- Ti5C4 (I4/m): MACE-MPA-0 (machine-learned potential) average volume per atom 11.3 Å³/atom
- monoclinic Li2CuPS4 (Pc): GGA-PBEsol ΔEf -0.75 eV/atom
- tetragonal ZrIrGa5 (P4/mmm), -2% biaxial strain in the (001) plane: r²SCAN unit cell dimension a 4.137 Å, lattice constant c 6.801 Å, D_calc 9.014 g/cm3, average nearest-neighbour interatomic distance 2.608 Å, distance from iridium to the closest atom in its first coordination shell 2.503 Å, largest Ir–ligand distance in the first coordination shell 2.503 Å
- Pd2Sb (Cmc21): MACE-MPA-0 (machine-learned potential) ΔEf -0.46 eV/atom